According to transition-state theory on rev-vdW-DF2//r2SCAN+rVV10 (no better than guessing on published processes), the initial uptake of (2,4-dimethylpentadienyl)(ethylcyclopentadienyl)ruthenium with no inhibitor on bare cubic TaN(100), distorted versus amorphous SiO2 with 4.1 OH per nm² (p_precursor = 10 Pa) (remark: this method missed its lab check on sticking probabilities; first steps on ideal surfaces, not a film's selectivity; one patch of a glass that a learned potential made; the slab has a lower form; this approach missed its lab check on selectivity; uptake on SiO2 is rough; uptake on TaN(100) may be too high) has a log₁₀ of the uptake selectivity ratio, TaN(100) over SiO₂, at 250 °C of 8.1 and a log₁₀ of the uptake selectivity ratio, TaN(100) over SiO₂, at 350 °C of 6.6.